Holes in Bi₃O₃(AsO₄) [R3m] was studied in HSE06 + SOC, where its Seebeck coefficient S at T = 600 K and doping concentration 1e+18 cm⁻³ equals 774 μV K⁻¹, its Seebeck coefficient S at T = 600 K and doping concentration 1e+19 cm⁻³ equals 575 μV K⁻¹, its Seebeck coefficient S at T = 600 K and doping concentration 1e+20 cm⁻³ equals 377 μV K⁻¹ and its Seebeck coefficient S at T = 600 K and doping concentration 1e+21 cm⁻³ equals 181 μV K⁻¹.